{"formula": "gaseous Ir(CH3O)3F3", "xc": "PW6B95-D3(BJ)//ωB97X-D3(BJ)", "remark": "the doublet is spin-contaminated, so the true gap may be twice this; strong spin-orbit coupling is left out", "energy of the doublet relative to the quartet [kJ/mol]": 14.1}